Within HSE, an O atom (bonded to 2 Si at 1.61 to 1.64 Å with an angle of 140°; 3.5 Å from the defect's centre; 0.8 Å into the amorphous SiO2 from the Si/SiO2 interface at the channel's lower face) at a Si dangling bond (backed by three Si) (charge 0; spin moment 1 μB; 0.7 Å into the Si from the Si/SiO2 interface at the channel's lower face) in a stack of Si(001)/SiO2/HfO2 stack (remark: one small model of the interface) is found to have a q_IAO(O) in the ground state of -0.90 e.
Within one-shot HSE06 on r2SCAN+rVV10 orbitals and geometries, a wurtzite AlN (11-20) slab model (space group P63mc, 10 cation layers, no substrate) (with 3 adsorbed H2O per face in a 27 Å² surface unit cell) (remark: not checked against measurements; sensitive to the arrangement of H) is found to have a change in ionization potential relative to the bare film (from the bulk VBM, averaged over both surfaces) of -0.01 eV.